monoclinic Bi₂O₃ (C2/c) by r2SCAN -> electronic part of the relative permittivity at the r²SCAN level 5.46
Li2MgNb4O8 (P2/m) by r2SCAN -> electronic part of the relative permittivity at the r²SCAN level 8.28
rhombohedral LiPbZrVO₆ (R3) by r2SCAN -> electronic part of the relative permittivity at the r²SCAN level 6.08
As2S3 (Pna21) by r2SCAN -> electronic part of the relative permittivity at the r²SCAN level 6.23 [expt.: As2S3 (phase not stated): electronic permittivity 7.5]
tetragonal AlC₂P (P-4m2) by r2SCAN -> electronic part of the relative permittivity at the r²SCAN level 6.81
β-SrCN₂ by r2SCAN -> electronic part of the relative permittivity at the r²SCAN level 3.04
monoclinic Ba(IO₃)₂ (C2/c) by r2SCAN -> electronic part of the relative permittivity at the r²SCAN level 3.41
monoclinic Tl₂LaSbS₄ (C2) by r2SCAN -> electronic part of the relative permittivity at the r²SCAN level 8.98
tetragonal SiTe₂ (I-42d) by r2SCAN -> electronic part of the relative permittivity at the r²SCAN level 7.63
hexagonal CaGa₂AlON₃ (P6₃mc) by r2SCAN -> electronic part of the relative permittivity at the r²SCAN level 4.72
YBiO3 (P4/nmm) by r2SCAN -> electronic part of the relative permittivity at the r²SCAN level 5.32
HfTiSn2O6 (R3) by r2SCAN -> electronic part of the relative permittivity at the r²SCAN level 4.75
RbNbO3 (R3m) by r2SCAN -> electronic part of the relative permittivity at the r²SCAN level 4.68
Cs8Ta6O19 (I4/m) by r2SCAN -> electronic part of the relative permittivity at the r²SCAN level 2.99
CsInO2 (I-42d) by r2SCAN -> electronic part of the relative permittivity at the r²SCAN level 3.57
monoclinic TeSe₂ (C2) by r2SCAN -> electronic part of the relative permittivity at the r²SCAN level 15.87
hexagonal Mg₂Pt₃O₈ (P6₃mc) by r2SCAN -> electronic part of the relative permittivity at the r²SCAN level 5.73
tetragonal ZnAl₂SnN₄ (I-4) by r2SCAN -> electronic part of the relative permittivity at the r²SCAN level 5.29
orthorhombic LiBa₃Ta₂O₅(BO₃)₂F (Amm2) by r2SCAN -> electronic part of the relative permittivity at the r²SCAN level 3.58
Al4SiO8 (F-43m) by r2SCAN -> electronic part of the relative permittivity at the r²SCAN level 3.01
tetragonal KSrP (P4/nmm) by r2SCAN -> electronic part of the relative permittivity at the r²SCAN level 5.02
chalcopyrite-type CuPN₂ by r2SCAN -> electronic part of the relative permittivity at the r²SCAN level 6.07
orthorhombic BiAsO₃ (Pnn2) by r2SCAN -> electronic part of the relative permittivity at the r²SCAN level 4.72
LiAl3P2S2 (P-4m2) by r2SCAN -> electronic part of the relative permittivity at the r²SCAN level 5.40
B1 PbS by r2SCAN -> electronic part of the relative permittivity at the r²SCAN level 14.36 [expt.: electronic permittivity 18.5 (NaCl type)]
Cd2InAlSb2Te2 (C2) by r2SCAN -> electronic part of the relative permittivity at the r²SCAN level 9.89
tetragonal InAlSb₂ (I-42d) by r2SCAN -> electronic part of the relative permittivity at the r²SCAN level 12.02
monoclinic K₄Pr₂Se₃S₄ (P2) by r2SCAN -> electronic part of the relative permittivity at the r²SCAN level 5.06
cubic MnNbTe (F-43m) by r2SCAN -> electronic part of the relative permittivity at the r²SCAN level 27.13
trigonal InSnTaO₆ (P312) by r2SCAN -> electronic part of the relative permittivity at the r²SCAN level 4.78
alpha-MgH₂ by r2SCAN -> electronic part of the relative permittivity at the r²SCAN level 3.63
monoclinic MgIn₃SnP₅ (P2₁) by r2SCAN -> electronic part of the relative permittivity at the r²SCAN level 8.73